Calculated properties

Q: What does r2SCAN give for a Zn atom (bonded to 4 O; to 5 O without the defect; 3.55 Å from the defect) at an O vacancy (charge +2; the missing O was bonded to 1 In, 1 Ga and 1 Zn; nearest metals In at 1.7 Å, Zn at 2.1 Å, Zn at 3.0 Å, Ga at 3.1 Å and Ga at 3.4 Å) in amorphous InGaZnO4 (a-InGaZnO4) (remark: not checked against measurements; a learned potential made the glass; includes a lasting rearrangement of the glass; without the cell's charged background, about 0.2 eV higher per unit of positive charge; with the core hole its sign may differ)?
A: The Zn 1s binding energy shift in the initial-state approximation, relative to the Zn mean in the pristine film is 0.31 eV and the initial-state Zn 1s core-level shift (CLS) from the same atom's binding energy in the pristine structure is 0.05 eV.